First-principles data

Heusler Co2FeSi by DFT-r2SCAN → bulk modulus 226 GPa
Ti5MoFe6 in #71 by DFT-r2SCAN (remark: doubtful: it includes the strain energy of another functional's geometry) → formation energy -0.12 eV/atom
GaAlB2P4 in #156 by DFT-PBEsol → volume 15.7 Å³/atom
xenon in #194, -3.6% biaxial strain in the (0001) plane by HSE06+D3 → strain normal to the (0001) plane 1.482 %
Fe3Ir4 in I4/mmm by PBEsol+DMFT → largest lasting moment of a d shell in the paramagnet 1.374 μB, largest instantaneous moment of a d shell 2.208 μB, mass enhancement of the quasiparticles 2.405
TaNb in #25 by BEEF-vdW → density of states within about 0.2 eV of the Fermi level 1.493 states/eV per atom
KPtH3 in P63/mmc by HISS → calculated band gap 0.00 eV
GaSCl in Amm2, +1.5% biaxial strain in the (001) plane by SCAN+rVV10 → calculated smallest direct gap 3.126 eV
CsKRhF6 in #156, +3% shear strain between [0001] and [1-100] by DFT-HSE06 → largest spin moment on one atom 0.805 μB
CaCu2O3 in #65 by BEEF-vdW → density of states within about 0.2 eV of the Fermi level 0.335 states/eV per atom
ZnSiO3 in Pnma by rigid-ion Morse (force field) → lowest optical phonon at the zone centre (negative if imaginary) 105.4 cm⁻¹
Y3NbO7 in #63, +0.8% biaxial strain in the (001) plane by PBE0 → calculated smallest direct gap 5.354 eV
YSc2InC in #123 by mBEEF → calculated band gap 0.00 eV
In2SSeTe in #6 by HSE06+D3(BJ) → calculated band gap 0.97 eV
AgCo4Ni3 in P3m1 by BEEF-vdW → volume 12.0 Å³/atom
Fe2Pt3Pd7 in #12, +5.4% shear strain between [010] and [100] by HSE12s → magnetic moment 0.93 μB/atom